Computed values

crystal, symmetry, system, theory, remark, ¹⁷⁷Hf isotropic hyperfine parameter a_iso [MHz], ¹⁷⁷Hf dipolar HFC A_dip (A∥ = A_iso + 2A_dip) [MHz]
HfO₂, "Pca2₁, orthorhombic", "carbon–vacancy defect pair (CO–VO), charge +3, spin 1/2, on the O site with 3 Hf at a mean 2.10 Å and the O site with 4 Hf at a mean 2.18 Å, about C1 symmetry, nucleus: Hf with 6 O at 2.02 to 2.18 Å, 2.99 Å from the atom with the most spin", DD-PBE0 on HSE06 geometries, the electron may be partly the host's own; the isotropic part lacks core polarization, 12.2, 2.60